Calculated properties

At the SevenNet-l3i5 (machine-learned potential) level, BaSr$_3$O$_3$ [Imm2] shows a volume of 28 Å3/atom.
According to rev-vdW-DF2, Bi$_3$SbTe$_6$ [R3m] has a volume of 34 Å3/atom.
At the HSE06 level, Sr$_3$Hf$_2$Se$_7$ [I4/mmm] shows a mass density of 5.696 g/cm^3, an average nearest-neighbour interatomic distance of 2.743 Å, a cell length a of 5.153 Å, a unit-cell parameter c of 25.75 Å and a mean first-shell distance ⟨R⟩ for the Sr site of 3.518 Å.
According to PBEsol, SnZrO3 [P4mm] (-1% uniaxial strain along [110]) has an electron effective mass of 0.33 m₀.
According to EAM (force field), W$_2$NiPt [P4/mmm] has a relative energy vs. Pmmm ordering of -0.905 meV/atom.
At the PBEsol level, Sc$_3$CuGa$_3$Ge$_2$ [P-62m] shows a calculated E$_g$ of 0.0 eV.
According to RPA@PBEsol, Ni2CoGe [F-43m] (remark: doubtful: it includes the strain energy of another functional's geometry) has a ΔE$_f$ of -0.1 eV atom⁻¹.
At the SG4 level, Cu$_6$PbWTe$_8$ [F-43m] shows a ΔE$_f$ of 0.0 eV atom⁻¹.
According to PBEsol, C$_{22}$H$_{25}$Br$_2$NO$_2$S$_2$Pb [P-1] has a calculated direct gap E$_g$,dir of 1.686 eV.
According to r²SCAN, SnSi$_5$C$_6$ [R3] (-3% uniaxial strain along [0001], other dimensions held) has a harmonic mean of the directional hole effective masses of 0.711 m₀, a total energy per atom referenced to zero strain of 16.82 meV/atom and a longitudinal stress in uniaxial tension (+) or compression (−) of -16.27 GPa.
At the WC level, ScF$_3$ (scandium trifluoride) [P6$_3$/mmc] shows an electron effective mass of 3.40 m₀.
At the HSE06 level, LaNiSi [I4$_1$md] shows a calculated E$_g$ of 0.0 eV. As measured, LaNiSi (I41md) has a band gap of 0 eV (a metal, no gap).
At the r2SCAN+D3(BJ) level, TiPt$_3$Se$_6$Te$_2$ [P3m1] shows a volume of 22 Å3/atom.
At the r²SCAN level, Ga$_6$AlInAs$_7$Sb [Cm] (-0.5% uniaxial strain along [001]) shows a cell length a of 13.43 Å, a unit-cell parameter b of 8.170 Å, a unit-cell parameter c of 7.023 Å, a mass density of 5.199 g/cm^3, an average nearest-neighbour interatomic distance of 2.475 Å and a smallest first-neighbour distance of antimony of 2.591 Å.
At the PBEsol+DMFT level, V2Al5Fe [Cmmm] (at 2.5 GPa) shows a maximum long-time d-shell magnetic moment in the paramagnetic phase of 2.109 μB and a largest instantaneous d-shell moment m$_{inst}$ of 2.456 μB.
At the r²SCAN level, HfAuB$_4$ [P6/mmm] shows a ΔE$_f$ of -0.1 eV atom⁻¹.